Formula & Space group & Case & Functional & Calculated smallest direct gap [eV] \\
\hline
cubic Cs2PoI6 & Fm-3m & (111) surface, 20.3 Å thick layer & PBEsol & 1.449 \\
LuAgTe2 & P-421m & - & HSE06 & 1.469 \\
monoclinic Cd5S2Se3 & C2 & (100) surface, 4.7 Å thick layer & HSE06 & 2.518 \\
monoclinic InAl2Sb3 & Cc & (010) surface, 13.3 Å thick layer & HSE06 & 1.665 \\